Simulation summary

## 4H-SiC, interstitial F atom complexed with a Cl atom occupying a C lattice site, 4H polytype, charge +1, spin 1/2, on the hexagonal site of C, about C1 symmetry, nucleus: Si with 4 C at 1.88 to 1.90 Å and 1 Si at 2.63 Å, 2.63 Å from the atom with the most spin
DD-PBE0 on HSE06 geometries results
remark: rough, as it's sensitive to the k-mesh; the isotropic part lacks core polarization
isotropic ²⁹Si hyperfine parameter A_iso: -35.8 MHz
axial spin-dipolar term b of the ²⁹Si A-tensor (A∥ = a_iso + 2b): -1.31 MHz

## Si-I, Bi–vacancy pair (E center), charge 0, spin 1/2, about Cs symmetry, nucleus: Si with 3 Si at 2.34 to 2.36 Å, with the most spin, mean of 2 alike
r2SCAN on HSE06 geometries results
remark: the ground state is unsure; may be spin-contaminated; the isotropic part lacks core polarization
isotropic ²⁹Si hyperfine parameter A_iso: -296 MHz
axial spin-dipolar term b of the ²⁹Si A-tensor (A∥ = a_iso + 2b): -47.8 MHz

## alpha-quartz SiO2 (P3221), Al on Si's site next to Zr on Si's site, charge 0, spin 1/2, about C1 symmetry, nucleus: Si with 4 O at 1.60 to 1.62 Å, 5.45 Å from the atom with the most spin
r2SCAN on HSE06 geometries results
remark: HSE06, which gave the structure, may spread the hole too far; the isotropic part lacks core polarization
isotropic ²⁹Si hyperfine parameter A_iso: 1.08 MHz
axial spin-dipolar term b of the ²⁹Si A-tensor (A∥ = a_iso + 2b): -0.26 MHz

## zinc-blende SiGe, Co atom occupying a Si lattice site, an ordered alloy, charge 0, spin 1/2, about C3v symmetry, nucleus: Si with 4 Ge at 2.39 to 2.40 Å, 7.84 Å from the atom with the most spin, mean of 3 alike
HSE results
remark: may be spin-contaminated; the isotropic part lacks core polarization
isotropic ²⁹Si hyperfine parameter A_iso: -3.80 MHz
axial spin-dipolar term b of the ²⁹Si A-tensor (A∥ = a_iso + 2b): -0.28 MHz

## zircon (ZrSiO4), F atom occupying an O lattice site complexed with an Al atom occupying a Si lattice site, charge -1, spin 1/2, about Cs symmetry, nucleus: Si with 4 O at 1.61 to 1.63 Å, 3.67 Å from the atom with the most spin, mean of 2 alike
PBEsol on HSE06 geometries results
remark: the isotropic part lacks core polarization
isotropic ²⁹Si hyperfine parameter A_iso: -0.53 MHz
axial spin-dipolar term b of the ²⁹Si A-tensor (A∥ = a_iso + 2b): -0.70 MHz

## sinoite (Si2N2O), N-on-O antisite defect complexed with a B atom occupying a Si lattice site, charge 0, spin 1, about C1 symmetry, nucleus: Si with 4 N at 1.70 to 1.80 Å, 1.8 Å from the atom with the most spin
PBEsol on HSE06 geometries results
remark: the isotropic part lacks core polarization
isotropic ²⁹Si hyperfine parameter A_iso: 18.2 MHz
axial spin-dipolar term b of the ²⁹Si A-tensor (A∥ = a_iso + 2b): -0.46 MHz

## tetragonal HfSiO4 (No. 141), Y atom occupying a Hf lattice site complexed with a F atom occupying an O lattice site, charge -1, spin 1/2, about Cs symmetry, nucleus: Si with 4 O at 1.64 to 1.68 Å, 2.89 Å from the atom with the most spin
r2SCAN on HSE06 geometries results
remark: this charge is never the stable one; the isotropic part lacks core polarization
isotropic ²⁹Si hyperfine parameter A_iso: -28.6 MHz
axial spin-dipolar term b of the ²⁹Si A-tensor (A∥ = a_iso + 2b): -8.13 MHz

## β-Si3N4 (P63/m), Ag on Si's site, charge +1, spin 2, about Cs symmetry, nucleus: Si with 4 N at 1.71 to 1.76 Å, 1.76 Å from the atom with the most spin, the higher in axial coupling's size of 2 such
HSE results
remark: the ground state is unsure; the isotropic part lacks core polarization
isotropic ²⁹Si hyperfine parameter A_iso: 7.68 MHz
axial spin-dipolar term b of the ²⁹Si A-tensor (A∥ = a_iso + 2b): -0.23 MHz